DFT results

Task: estimate the TASK result for V_O–2H complex near the interface of a-HfO₂ on a-SiO₂ (5.5 angstroms inside the HfO₂ (amorphous) from interface 1) (remark: one site in one model; the passivant doesn't stay bonded at the defect; the same calculation in HSE06 missed its lab check).
Answer: (+4/+2) charge transition level above the VBM of amorphous HfO₂ 2.39 eV